Computed values

HSE06+D3(BJ) predicts that Hf2TiS5Se in Cm (+1.5% [100] uniaxial strain) has a theoretical smallest direct gap of 1.111 eV, an energy relative to the unstrained cell of 0.620 meV/atom and a uniaxial stress, positive in tension of 0.612 GPa.
HSE06 gives BeZn4SeTe4 in Imm2 (+1.5% biaxial strain in the (100) plane, other dimensions held) a theoretical smallest direct gap of 2.223 eV.